DFT results

compound; system; functional; remark; initial-state O 1s binding-energy shift (relative to its element's mean in the defect-free film) [eV]; initial-state O 1s binding-energy shift (relative to the same atom without the defect) [eV]
amorphous InGaZnO4; "O atom (of a hydroxyl; neighbours Ga at 2.02 Å (which has 5 O), Zn at 2.02 Å (5 O), Ga at 2.08 Å (5 O); H at 0.970 Å; 0.97 Å from the defect) at interstitial H (charge +1; as a hydroxyl; nearest metals Ga at 2.4 Å, Ga at 2.7 Å, Zn at 2.7 Å, Ga at 2.8 Å and Ga at 3.2 Å)"; r2SCAN; "not checked against measurements; a learned potential made the glass; includes a lasting rearrangement of the glass; without the cell's charged background, about 0.2 eV higher per unit of positive charge; with the core hole its sign may differ"; 1.11; 1.43
amorphous mixed oxide of indium, gallium and zinc in the atomic proportions 2:1:1; "O atom (bonded to 1 In, 1 Ga and 1 Zn; 3.16 Å from the defect) at interstitial H (charge -1; as H on metal; nearest metals In at 1.9 Å, In at 1.9 Å, In at 2.9 Å, Zn at 3.3 Å and Ga at 3.4 Å)"; r2SCAN; "not checked against measurements; a learned potential made the glass; usually not the lowest form at this charge; without the cell's charged background, about 0.2 eV higher per unit of positive charge; with the core hole its sign may differ"; -0.48; -0.01
amorphous mixed oxide of indium, gallium and zinc in the atomic proportions 5:1:3; "O atom (bonded to 2 In and 2 Zn; to 3 In and 2 Zn without the defect; 2.70 Å from the defect) at an O vacancy holding two H (charge 0; as two H on metals; the missing O was bonded to 3 In and 1 Zn; nearest metals In at 2.0 Å, In at 2.5 Å, Zn at 2.5 Å, In at 2.7 Å and In at 2.8 Å)"; r2SCAN; "not checked against measurements; a learned potential made the glass; includes a lasting rearrangement of the glass; with the core hole its sign may differ"; 0.21; 0.38
amorphous oxide of In and Zn in the atomic ratio 1:1; "O atom (bonded to 3 In and 1 Zn; 2.58 Å from the defect) at an O vacancy holding one H (charge -1; as H on metal; the missing O was bonded to 2 In and 1 Zn; nearest metals In at 1.6 Å, In at 1.8 Å, Zn at 2.3 Å, In at 3.2 Å and In at 3.3 Å)"; r2SCAN; "not checked against measurements; a learned potential made the glass; the structure isn't a minimum in HSE06; it may ionize in a larger cell; metals trap two of the electrons, and in HSE06 such forms are almost never as stable as charge +1; without the cell's charged background, about 0.2 eV higher per unit of positive charge; with the core hole its sign may differ"; -0.03; -0.03
amorphous mixed oxide of indium, gallium and zinc in the atomic proportions 1:3:6; "O atom (bonded to 2 Ga and 1 Zn; 3.18 Å from the defect) at interstitial H (charge -1; as a hydroxyl; nearest metals Ga at 2.4 Å, Zn at 2.6 Å, In at 2.7 Å, In at 2.7 Å and Zn at 3.0 Å)"; r2SCAN; "not checked against measurements; a learned potential made the glass; metals trap two of the electrons, and in HSE06 such forms are almost never as stable as charge +1; without the cell's charged background, about 0.2 eV higher per unit of positive charge; with the core hole its sign may differ"; -0.11; 0.12
amorphous mixed oxide of indium, gallium and zinc in the atomic proportions 4:1:1; "O atom (bonded to 1 In, 1 Ga and 2 Zn; 3.07 Å from the defect) at interstitial H (charge -1; as a hydroxyl; nearest metals Ga at 2.5 Å, Zn at 2.7 Å, In at 2.7 Å, Zn at 3.1 Å and In at 3.2 Å)"; r2SCAN; "not checked against measurements; a learned potential made the glass; it may ionize in a larger cell; metals trap two of the electrons, and in HSE06 such forms are almost never as stable as charge +1; without the cell's charged background, about 0.2 eV higher per unit of positive charge; with the core hole its sign may differ"; 0.23; -0.06
amorphous mixed oxide of indium, gallium and zinc in the atomic proportions 1:1:2; "O atom (bonded to 2 In, 1 Ga and 1 Zn; 2.98 Å from the defect) at an O vacancy holding one H (charge +1; as H on metal; the missing O was bonded to 1 In, 1 Ga and 2 Zn; nearest metals Zn at 2.0 Å, Zn at 2.0 Å, In at 2.2 Å, Ga at 2.5 Å and Zn at 3.4 Å)"; r2SCAN; "not checked against measurements; a learned potential made the glass; without the cell's charged background, about 0.2 eV higher per unit of positive charge; with the core hole its sign may differ"; 0.65; 0.21
amorphous mixed oxide of indium, gallium and zinc in the atomic proportions 3:1:2; "O atom (bonded to 1 In, 1 Ga and 1 Zn; to 1 In, 1 Ga and 2 Zn without the defect; 1.80 Å from the defect) at interstitial H (charge +1; as a hydroxyl; nearest metals In at 2.6 Å, In at 2.7 Å, In at 2.7 Å, Zn at 2.9 Å and Ga at 3.0 Å)"; r2SCAN; "not checked against measurements; a learned potential made the glass; the structure isn't a minimum in HSE06; without the cell's charged background, about 0.2 eV higher per unit of positive charge; with the core hole its sign may differ"; 0.54; -0.11
amorphous In2O3; "O atom (bonded to 3 In; 3.86 Å from the defect) at interstitial H (charge -1; as H on metal; nearest metals In at 1.9 Å, In at 1.9 Å, In at 2.7 Å, In at 2.7 Å and In at 3.4 Å)"; r2SCAN; "not checked against measurements; a learned potential made the glass; usually not the lowest form at this charge; includes a lasting rearrangement of the glass; without the cell's charged background, about 0.2 eV higher per unit of positive charge; with the core hole its sign may differ"; -0.72; 0.03
amorphous mixed oxide of indium, gallium and zinc in the atomic proportions 1:1:4; "O atom (bonded to 1 In, 1 Ga and 1 Zn; 3.02 Å from the defect) at interstitial H (charge -1; as H on metal; nearest metals Zn at 1.6 Å, Zn at 2.0 Å, Zn at 2.5 Å, Zn at 2.7 Å and Zn at 3.1 Å)"; r2SCAN; "not checked against measurements; a learned potential made the glass; usually not the lowest form at this charge; without the cell's charged background, about 0.2 eV higher per unit of positive charge; with the core hole its sign may differ"; -0.28; 0.07
amorphous mixed oxide of indium, gallium and zinc in the atomic proportions 10:1:1; "O atom (bonded to 2 In and 1 Ga; 3.18 Å from the defect) at an O vacancy (charge +2; the missing O was bonded to 2 In, 1 Ga and 1 Zn; nearest metals Zn at 1.9 Å, In at 2.3 Å, In at 2.5 Å, Ga at 2.5 Å and Ga at 3.6 Å)"; r2SCAN; "not checked against measurements; a learned potential made the glass; without the cell's charged background, about 0.2 eV higher per unit of positive charge; with the core hole its sign may differ"; 0.07; 0.08
amorphous oxide of In and Ga in the atomic ratio 1:5; "O atom (bonded to 3 Ga; 3.54 Å from the defect) at interstitial H (charge +1; as a hydroxyl; nearest metals Ga at 2.3 Å, Ga at 2.6 Å, Ga at 2.6 Å, Ga at 2.7 Å and Ga at 2.9 Å)"; r2SCAN; "not checked against measurements; a learned potential made the glass; without the cell's charged background, about 0.2 eV higher per unit of positive charge; with the core hole its sign may differ"; 0.50; 0.58
amorphous oxide of In and Ga in the atomic ratio 3:1; "O atom (neighbours In at 2.04 Å (which has 5 O), In at 2.13 Å (6 O), In at 2.14 Å (6 O), Ga at 2.34 Å (4 O); 2.54 Å from the defect) at an O vacancy holding two H (charge 0; as two H on metals; the missing O was bonded to 1 In and 2 Ga; nearest metals Ga at 1.9 Å, Ga at 2.0 Å, In at 2.3 Å, In at 3.2 Å and Ga at 3.2 Å)"; r2SCAN; "not checked against measurements; a learned potential made the glass; with the core hole its sign may differ"; -0.08; -0.53
amorphous mixed oxide of indium, gallium and zinc in the atomic proportions 1:3:2; "O atom (bonded to 2 Ga and 1 Zn; 3.31 Å from the defect) at interstitial H (charge -1; as a hydroxyl; nearest metals Ga at 2.3 Å, Zn at 2.5 Å, Ga at 2.8 Å, Zn at 2.8 Å and Ga at 2.9 Å)"; r2SCAN; "not checked against measurements; a learned potential made the glass; metals trap two of the electrons, and in HSE06 such forms are almost never as stable as charge +1; without the cell's charged background, about 0.2 eV higher per unit of positive charge; with the core hole its sign may differ"; 0.00; -0.36
amorphous oxide of Ga and Zn in the atomic ratio 5:1; "O atom (bonded to 3 Ga; 3.70 Å from the defect) at an O vacancy holding two H (charge 0; as two H on metals; the missing O was bonded to 2 Ga and 2 Zn; nearest metals Zn at 1.8 Å, Ga at 2.0 Å, Ga at 2.1 Å, Zn at 2.3 Å and Ga at 3.3 Å)"; r2SCAN; "not checked against measurements; a learned potential made the glass; with the core hole its sign may differ"; -0.31; -0.07